DFT results

At the PET-MAD-S 1.6 (machine-learned potential) level, tungsten trisulphide in Pm3̄m shows a formation energy per atom of -0.09 eV per atom.
According to r2SCAN, ordered Ba₀.₅Sr₀.₅Cd₂Sb₂ in P2/m has a formation energy per atom of -0.67 eV per atom.
At the PET-OMat-S (machine-learned potential) level, Co₂PdNi intermetallic in Pmmm shows a formation energy per atom of 0.05 eV per atom.
At the LDA level, InGaSe2 in R3m shows a formation energy per atom of -0.51 eV per atom.
At the LDA level, cubic antiperovskite Ca₃GeO shows a formation energy per atom of -1.72 eV per atom.
According to PBE, CoCu intermetallic in Pmmn (remark: doubtful: it includes the strain energy of another functional's geometry) has a formation energy per atom of 0.14 eV per atom.
At the BLYP level, RuRhNiAl3 in P4mm (remark: doubtful: it includes the strain energy of another functional's geometry) shows a formation energy per atom of -0.78 eV per atom.
According to rev-vdW-DF2, ordered In₀.₅Ga₀.₅Te in I4cm has a formation energy per atom of -0.29 eV per atom.